{"formula": "orthorhombic ZnGeN2", "case": "(100) face, slab thickness = 8.3 Å", "xc": "HSE06@PBE", "electron affinity [eV]": 4.32}
{"formula": "ordered Mg0.8Zn0.2O", "sg": "Immm", "case": "(010) face, slab thickness = 8.4 Å", "xc": "PBE+D4+U", "electron affinity [eV]": 2.07}
{"formula": "rh-In2O3", "case": "(0001) face, slab thickness = 9.7 Å", "experiment": "In2O3 (Ia-3): electron affinity = 4.45 eV", "xc": "r2SCAN+D4", "electron affinity [eV]": 4.82}
{"formula": "ordered Hg0.5Cd0.5Se", "case": "(11-20)-oriented slab, about 9 Å thick, with sulfur in place of the outermost selenium", "xc": "PBE", "remark": "doubtful", "electron affinity [eV]": 4.58}
{"formula": "w-BN", "case": "(11-20) face, slab thickness = 10.2 Å", "experiment": "BN (cubic, F-43m): electron affinity = -0.3 eV", "xc": "r2SCAN", "electron affinity [eV]": 2.34}
{"formula": "Sr2SeS", "sg": "P4/mmm", "case": "(110) surface, 15.5 Å film", "xc": "PBE", "electron affinity [eV]": 2.19}
{"formula": "Zn2HgMgO4", "sg": "P3m1", "case": "(11-20) face, slab thickness = 8.4 Å", "xc": "WC", "electron affinity [eV]": 4.44}
{"formula": "rock-salt MgS", "sg": "Fm-3m", "case": "(001) surface, 7.8 Å film", "xc": "PBEsol", "electron affinity [eV]": 2.83}
{"formula": "SnSi5", "sg": "Imm2", "case": "(010) face, H-passivated thin film, t = 11.9 Å", "xc": "PBEsol", "electron affinity [eV]": 3.78}
{"formula": "Ge", "sg": "Cmcm", "case": "(001) face, H-passivated thin film, t = 19.8 Å", "xc": "PBEsol", "electron affinity [eV]": 3.98}
{"formula": "CaRb2H4", "sg": "I4/mmm", "case": "(001) face, slab thickness = 7.3 Å", "xc": "PBEsol", "electron affinity [eV]": 0.99}
{"formula": "In2TeS", "sg": "Pmn21", "case": "(100) surface, 4.2 Å film", "xc": "PBEsol", "electron affinity [eV]": 4.39}
{"formula": "Mo3Se2STe3", "case": "isolated sheet", "xc": "LDA", "remark": "doubtful", "electron affinity [eV]": 3.58}
{"formula": "NbYO4", "sg": "P2/c", "case": "(001) face, slab thickness = 10.5 Å", "xc": "PBE0@PBE", "electron affinity [eV]": 2.53}
{"formula": "ordered GaAs0.4Sb0.6", "sg": "Imm2", "case": "(100) face, slab thickness = 8.4 Å", "xc": "HSEsol", "electron affinity [eV]": 3.79}
{"formula": "δ-GaSe", "sg": "P63mc", "case": "isolated sheet, 1-layer slab", "experiment": "GaSe (phase not stated): electron affinity = 3.35 eV", "xc": "rev-vdW-DF2", "electron affinity [eV]": 4.13}
{"formula": "ordered In0.8Al0.2As", "sg": "R3m", "case": "(11-20) face, slab thickness = 4.3 Å", "xc": "PBE", "electron affinity [eV]": 3.61}
{"formula": "GaPSe4", "sg": "I-4", "case": "(100) surface, 12.0 Å film", "xc": "SCAN", "electron affinity [eV]": 4.53}
{"formula": "alpha-cristobalite-like CO2", "sg": "P41212", "case": "(001) face, slab thickness = 4.2 Å", "xc": "HSE06", "electron affinity [eV]": 3.16}
{"formula": "Na2BrF", "sg": "P4/mmm", "case": "(110) face, slab thickness = 8.4 Å", "xc": "HSE06@PBE", "electron affinity [eV]": 1.84}
{"formula": "3R-MoSSe", "sg": "R3m", "case": "sheet, 2 layers", "xc": "PW91", "remark": "doubtful", "electron affinity [eV]": 4.90}
{"formula": "ordered Sn0.5Ge0.5Te", "sg": "Cm", "case": "(010) face, slab thickness = 10.7 Å", "xc": "PBEsol", "electron affinity [eV]": 4.19}
{"formula": "Si3GeSn2", "sg": "I-4m2", "case": "(100) face, H-passivated thin film, t = 4.1 Å", "xc": "PBE0@PBE", "electron affinity [eV]": 2.78}
{"formula": "MoSe2", "case": "isolated sheet", "xc": "PBEsol", "electron affinity [eV]": 3.79}
{"formula": "rhombohedral GeTe", "case": "(11-20) face, slab thickness = 10.4 Å", "experiment": "GeTe (R3m): electron affinity = 4.2 eV (2e+20 carriers per cm³, from Al-Al2O3-GeTe junction, tunnelling)", "xc": "RPBE", "electron affinity [eV]": 3.86}
{"formula": "SnPbSe2", "sg": "P4/nmm", "case": "(100) face, slab thickness = 6.5 Å", "xc": "LDA", "electron affinity [eV]": 4.33}
{"formula": "AlN", "case": "(10-10) face, slab thickness = 13.5 Å", "experiment": "AlN (P63mc): electron affinity = 1.9 eV", "xc": "LDA", "electron affinity [eV]": 2.92}
{"formula": "B2NP", "sg": "R3m", "case": "(11-20) face, slab thickness = 5.8 Å", "xc": "HSE06", "electron affinity [eV]": 3.78}
{"formula": "CdV2O6", "sg": "C2/m", "case": "(010) surface, 7.2 Å film", "xc": "SCAN", "electron affinity [eV]": 4.71}
{"formula": "Cd2CaAs2", "sg": "P-3m1", "case": "(11-20) face, slab thickness = 4.5 Å", "xc": "BLYP", "electron affinity [eV]": 3.49}
{"formula": "cubic RbBH4", "sg": "F-43m", "case": "(001) surface, 7.0 Å film", "xc": "HSE06", "electron affinity [eV]": 0.83}
{"formula": "PbCl2-type ThS2", "sg": "Pnma", "case": "(001) surface, 4.3 Å film", "xc": "PBE0", "electron affinity [eV]": 3.06}